Calculated properties

formula & system & functional & remark & Co 2p3/2 relative binding energy (substrate line set to zero) [eV] \\
\hline
clean Co(0001) & surface Co atom (bonded to 9 Co, and to In of the adsorbate; level with the adsorbate-free surface's top heavy atom; one of 2 alike) beside reacted InCl3 (split into In (on Co) and 3 × Cl (on Co)), at a coverage of 1.19/nm² & RPBE ΔSCF on r2SCAN+rVV10 geometries & its lab check passed, but had no case like this; other products may be lower; about the mean of a spin-split line & -0.12 \\